DFT results

Formula; Space group; System; Theory; Average DOS within approximately ±0.2 eV of the Fermi level [states/eV per atom]; Spin polarisation near the Fermi level [%]; Maximum atom-resolved spin moment [μB]
tetragonal SrCuMnGe2; I-4m2; +2% uniaxial strain along [001]; HSEsol; 0.219; 28.14; 4.198